Calculated properties

Task: estimate the r2SCAN result for N on Si's site with added H near the interface of SiO2 on Si(001) (2.8 Å into the Si from interface 1) (remark: one site in one model; includes a wider rearrangement of the stack; not checked against measurements).
Answer: binding energy (positive if bound) relative to interstitial H 7.1 Å into the Si (Fermi level at the VBM of Si) 1.85 eV, binding energy (positive if bound) relative to interstitial H 7.1 Å into the Si (Fermi level at mid-gap of Si) 2.17 eV and binding energy (positive if bound) relative to interstitial H 7.1 Å into the Si (Fermi level at the CBM of Si) 1.81 eV